{"compound": "amorphous In-Zn-O with In:Zn = 2:1", "system": "In atom (bonded to 5 O; 3.79 Å from the defect) at interstitial H (charge -1; as a hydroxyl; nearest metals Zn at 2.5 Å, In at 2.5 Å, Zn at 2.5 Å, In at 2.9 Å and Zn at 3.1 Å)", "method": "LAK on r²SCAN geometries", "remark": "such values missed their lab check, which had only other elements; a learned potential made the glass; it may ionize in a larger cell; metals trap two of the electrons, and in HSE06 such forms are almost never as stable as charge +1", "quadrupole coupling C_Q of ¹¹⁵In [MHz]": 294}
{"compound": "non-crystalline In2O3", "system": "In atom (bonded to 6 O at 2.13 to 2.23 Å) (the lower in coupling of 2 such), defect-free, quenched sample 6", "method": "LAK on r²SCAN geometries", "remark": "such values missed their lab check, which had only other elements; a learned potential made the glass", "quadrupole coupling C_Q of ¹¹⁵In [MHz]": 143}
{"compound": "amorphous In-Ga-O with In:Ga = 2:1", "system": "In atom (bonded to 5 O; 3.88 Å from the defect) at an O vacancy holding one H (charge +1; as H on metal; the missing O was bonded to 1 In and 2 Ga; nearest metals Ga at 1.9 Å, Ga at 2.5 Å, In at 2.6 Å, In at 2.9 Å and Ga at 3.6 Å)", "method": "LAK on r²SCAN geometries", "remark": "such values missed their lab check, which had only other elements; a learned potential made the glass", "quadrupole coupling C_Q of ¹¹⁵In [MHz]": 144}